DFT results

Calculations on BHOC(CH₃)(CHC(CH₃)(O))* → BH* + acac* on Ir(211) (acac: acetylacetonate) with harmonic transition-state theory on r2SCAN+rVV10//rev-vdW-DF2 (remark: the same calculation in rev-vdW-DF2 missed its lab check on barriers) yield a log10 kf(200 °C) in s⁻¹ of 4.6, a log10 kf(300 °C) in s⁻¹ of 6.0, a log10 kf(400 °C) in s⁻¹ of 7.0 and a log10 kb (s⁻¹ per site, unit coverages) at 300 °C of 0.6.